perovskite BaTiO3, (001) film at -1% biaxial strain, space group Cm, pseudocubic axes a ≤ b / r2SCAN+rVV10 (remark: not checked against measurements; functionals give different space groups) / lattice constant a: 3.966 Å / lattice constant b: 3.966 Å / lattice constant c: 4.067 Å / volume per formula unit: 63.96 Å³ / mean bond angle at the anions that join octahedra: 172.6 degrees / largest deviation of a cell angle from 90°: 0.1 degrees
MgO(100) from a bare start, with 2.8 O per nm² substituted, each by 2 Br, 1.41 nm^2 surface supercell / r2SCAN+rVV10 (remark: a rebuilt layer, which a real surface needn't reach) / shift of the vacuum level from the unmodified surface (against the potential deep in the slab): 2.33 eV
gaseous SeH(tBu), name: (tert-butyl)hydridoselenium / binary-encounter-Bethe (BEB) theory on Hartree-Fock orbitals with an ωB97M-V threshold (remark: not checked against measurements) / peak total electron-impact ionization cross section: 15.2 Å² / electron energy at the peak of the ionization cross section: 69 eV
the gas-phase dissociative electron attachment e⁻ + IrCl3(NH2) → IrCl2(NH2)⁻ + Cl / ωB97M-V//ωB97X-D3(BJ) (remark: not checked against measurements) / thermochemical threshold energy at 0 K: -0.15 eV
rhombohedral GeTe, silver substituting for germanium (Ag_{Ge}) / DD-RSH-CAM (remark: this method missed its lab check) / highest stable charge: 0.00 e / lowest stable charge: -1 e
OH-terminated amorphous HfO2 (6.7 OH nm⁻²), reaction O-H* + Si(nPr)(OMe)3 → O-Si(nPr)(OMe)2* + MeOH (Si(nPr)(OMe)3 = trimethoxy(propyl)silane), simulation cell cross-section 1.19 nm² / HSE06-D3(BJ)//r2SCAN+rVV10 (remark: r2SCAN+rVV10 missed its lab check on barriers; one patch of a glass that a learned potential made) / activation barrier (from the adsorbed state): 0.84 eV / transition-state energy (relative to the separated reactants): -0.79 eV
CH3CC adsorbed on Cu(111) / rev-vdW-DF2 (remark: this method missed its lab check) / formation energy (against CH4(g) and H2(g)): 4.15 eV
a-In-Zn-O (cation ratio In:Zn = 2:1), O atom (bonded to 2 In and 1 Zn; to 2 In and 2 Zn without the defect; 2.41 Å from the defect) at an O vacancy (charge +2; the missing O was bonded to 3 In and 1 Zn; nearest metals In at 2.1 Å, In at 2.2 Å, Zn at 2.3 Å, In at 2.7 Å and Zn at 3.2 Å) / r2SCAN (remark: not checked against measurements; a learned potential made the glass; includes a lasting rearrangement of the glass; without the cell's charged background, about 0.2 eV higher per unit of positive charge; with the core hole its sign may differ) / initial-state O 1s binding-energy shift (relative to its element's mean in the defect-free film): 0.05 eV / initial-state O 1s binding-energy shift (relative to the same atom without the defect): 0.20 eV